With r2SCAN, we obtain for Y2CoAg [P4/mmm] (remark: doubtful: it includes the strain energy of another functional's geometry) an energy of formation of -0.24 eV per atom. With PET-OMat-S (machine-learned potential), we obtain for Ag4In5 intermetallic [C2/m] an energy of formation of 0.00 eV per atom. Calculations on CdCs2GeO2S2 [C2] with PBEsol+D3(BJ) (remark: doubtful: it includes the strain energy of another functional's geometry) yield an energy of formation of -1.31 eV per atom. Calculations on hafnium titanium vanadium nitride (Hf2TiVN4) [R-3m] with HSE06 (remark: doubtful: it includes the strain energy of another functional's geometry) yield an energy of formation of -1.56 eV per atom. With OFR2, we obtain for RuSnPb intermetallic [Ima2] an energy of formation of 0.07 eV per atom. Calculations on strontium calcium zinc oxide (SrCaZn2O4) [Pmn21] with vdW-DF-cx (remark: doubtful: it includes the strain energy of another functional's geometry) yield an energy of formation of -2.39 eV per atom. Calculations on tin selenide (SnSe) [I4/mmm] with HSE06 (remark: doubtful: it includes the strain energy of another functional's geometry) yield an energy of formation of -0.38 eV per atom. In the lab, SnSe (Pnma) shows a formation enthalpy of -86.4 kJ/mol. With SOGGA, we obtain for strontium indium aluminum silicide (Sr3InAlSi2) [Imm2] (remark: doubtful: it includes the strain energy of another functional's geometry) an energy of formation of -0.39 eV per atom. With r²SCAN+rVV10, we obtain for scandium molybdenum oxide (ScMoO2) [R-3m] an energy of formation of -2.35 eV per atom. With PBEsol, we obtain for Mg3S4Se2Zn3 [P3m1] an energy of formation of -1.04 eV per atom. Calculations on CoCu3Sn6 intermetallic [P3m1] with PBEsol yield an energy of formation of -0.05 eV per atom. Calculations on AsScTe [Pnma] with LDA (remark: doubtful: it includes the strain energy of another functional's geometry) yield an energy of formation of -1.08 eV per atom.